First-principles data

- AgMg2GaS4 (Pmn21), temperature: 300, mass of: Ag, mass: 300.0: Boltzmann equation in r²SCAN, with Ag's mass set to 300 mean lattice thermal conductivity at 300 K by the Boltzmann equation in r2SCAN, with one element's mass changed 2.44 W/(m K), lattice thermal conductivity in its best direction at 300 K by the Boltzmann equation in r2SCAN, with one element's mass changed 2.60 W/(m K), lattice thermal conductivity in its worst direction at 300 K by the Boltzmann equation in r2SCAN, with one element's mass changed 2.18 W/(m K), ratio of the best direction's lattice thermal conductivity to the worst's at 300 K by the Boltzmann equation in r2SCAN, with one element's mass changed 1.19, mean lattice thermal conductivity with one isotope of each element at 300 K by the Boltzmann equation in r2SCAN, with one element's mass changed 2.48 W/(m K), mean width of the phonons, as a share of their frequency, at 300 K by the Boltzmann equation in r2SCAN, with one element's mass changed 2.25 %